DFT results

r2SCAN+rVV10 predicts that Sr2SnTe3 (I4/mmm) has a net magnetic moment μ of 0.00 Bohr magnetons per atom. GGA-PBE gives Ti5ON4 (I4/m) a net magnetic moment μ of 0.00 Bohr magnetons per atom.